formula, symmetry, functional, atomic volume [Å³ per atom]
ordered Pd3Te1.5Se0.5, R3, DFT-HSE06, 20.7
Rh10NiPt, I4/mmm, DFT-r2SCAN, 13.7
CaTaO3, P4/mbm, DFT-PBEsol, 12.2
Ag5Cu, Pmmm, SG4, 15.8